Calculated properties

| compound | space group | system | method | formation enthalpy [eV per atom] | expt. |
|---|---|---|---|---|---|
| Cd₂SnSe₄ | No. 82 | - | r2SCAN+rVV10 | -0.59 | - |
| calcium dibromide | No. 62 | - | r2SCAN+rVV10 | -2.24 | CaBr2 (Pnnm): formation enthalpy -2.3446 eV/atom (298 K) |
| Ni₂InSb | No. 187 | - | r2SCAN | -0.21 | - |
| Ta₄GeP | No. 124 | - | r2SCAN | -0.52 | - |
| YAsS | No. 12 | - | r2SCAN | -1.79 | - |
| LaAcI₂ | No. 164 | - | r2SCAN | -1.23 | - |
| Li2PbSnS4 | I-42m | - | r2SCAN | -0.94 | - |
| YbAuSb | No. 186 | - | r2SCAN+rVV10 | -0.91 | - |
| Mg₂ZnPN | No. 123 | - | HSE06 | -0.52 | - |
| RbSrCl₃ | No. 148 | - | r2SCAN+rVV10 | -2.63 | - |
| TaNbSn | No. 62 | - | r2SCAN | -0.10 | - |
| LuAu₄ | No. 87 | NSP calculation | r2SCAN+rVV10 | -0.62 | - |
| NiAs-type titanium monosulphide | - | - | r2SCAN | -1.59 | formation enthalpy -65 kcal/mol (298 K) |
| Y₂SI₂ | No. 164 | - | LDA | -1.77 | - |
| MoI2F6 | Fmmm | - | optB86b-vdW | -1.96 | - |
| Ni₃Si₇P₁₀ | No. 25 | - | r2SCAN | -0.28 | - |
| chromium selenide bromide | No. 109 | - | r2SCAN+rVV10 | -0.94 | - |
| Zn₃In₂Ge₃N₈ | No. 7 | - | r2SCAN | -0.24 | - |
| HgZnTe₂ | No. 160 | - | r2SCAN+rVV10 | -0.33 | - |
| Zr₆MoTe₂ | No. 189 | - | r2SCAN | -0.49 | - |
| KMgP | P63/mmc | - | r2SCAN+rVV10 | -0.66 | - |
| Dy₂CoAs₂ | No. 194 | NSP calculation | r2SCAN | -1.20 | - |
| LiAu₂In | No. 225 | - | r2SCAN | -0.44 | - |
| TiMoP₂ | No. 187 | - | r2SCAN | -0.95 | - |
| IrB | Cmcm | - | r2SCAN | -0.26 | - |
| LiCdInO₃ | No. 12 | - | r2SCAN | -1.69 | - |
| KMgAs | No. 129 | - | r2SCAN+rVV10 | -0.85 | - |
| SrHfF6 | Cmme | - | r2SCAN | -4.18 | - |
| NaPdPCl₆ | No. 2 | - | r2SCAN+rVV10 | -1.11 | - |
| KNaPb₂O₃ | No. 155 | - | r2SCAN | -1.39 | - |
| LiScSe₂ | No. 141 | - | r2SCAN+rVV10 | -1.80 | - |
| ScGa₃O₆ | No. 33 | - | r2SCAN | -2.48 | - |